First-principles data

- InGaZnO4 (amorphous, quench rate = 270 K/ps), In atom (neighbours O at 2.08, 2.11, 2.13, 2.16 and 2.18 Å; nearest metal Zn at 3.06 Å), defect-free, melt-quenched sample 4: LAK ΔSCF on r2SCAN geometries (remark: not checked against measurements; a learned potential made the glass) core-level In 3d binding-energy shift (relative to its element's mean in the defect-free film) 0.17 eV